Formula  Case  Functional  Single-atom (Einstein) wavenumber (stiffest axis, with all other atoms held) [cm-1]
AlN (aluminum nitride)  carbon–silicon defect pair (C_N–Si_Al), charge +1, Cs symmetry, atom: the defect's C, with 1 Si and 3 Al as neighbours  PBEsol at r²SCAN's lattice  778